Simulation summary

crystal; symmetry; method; result; expt.
PdPtCoCu; Pmmm; DFT-PBEsol; "theoretical density 13.50 g/cm^3; mean nearest-neighbor separation 2.595 angstrom; cell length a 3.529 angstrom; b-axis length 3.806 angstrom; c-axis lattice parameter 3.881 angstrom; average of the 12 shortest interatomic distances from the Cu site 2.645 angstrom"; -
Sn7S6Se; R-3; DFT-r2SCAN; "theoretical density 5.256 g/cm^3; mean nearest-neighbor separation 2.854 angstrom; cell length a 10.91 angstrom; c-axis lattice parameter 10.13 angstrom; average of the 6 shortest interatomic distances from the Sn site 2.920 angstrom"; -
Mg6S5Te; C2; DFT-r2SCAN; "theoretical density 2.474 g/cm^3; mean nearest-neighbor separation 2.478 angstrom; cell length a 12.93 angstrom; b-axis length 5.786 angstrom; c-axis lattice parameter 8.199 angstrom; conventional unit cell angle β 108.3 deg"; -
CuGaS2 (copper thiogallate); Ima2; DFT-r2SCAN; "theoretical density 4.390 g/cm^3; mean nearest-neighbor separation 2.256 angstrom; cell length a 7.518 angstrom; b-axis length 7.505 angstrom; c-axis lattice parameter 10.59 angstrom"; CuGaS2 (chalcopyrite, I-42d): density 4.29 g/cm³